Computed values

At the r2SCAN+rVV10 level, the bilayer of MoSSe (S-Mo-Se from the bottom) over MoSSe (Se-Mo-S from the bottom) along the sliding path from AbA BcB to AbA CaC (under -4% biaxial strain, stacking listed bottom to top, anions in uppercase) (remark: this method missed its lab check) shows a shear DW width (FK model) of 4.63 nm.

At the r2SCAN+rVV10 level, a bilayer of WSSe (Se-W-S from the bottom) on WSSe (S-W-Se from the bottom) sliding from AbA BcB to AbA CaC stacking (under a vertical pressure of 4 GPa, sites lettered from the bottom, anions in capitals) (remark: this method missed its lab check) shows a shear DW width (FK model) of 2.90 nm.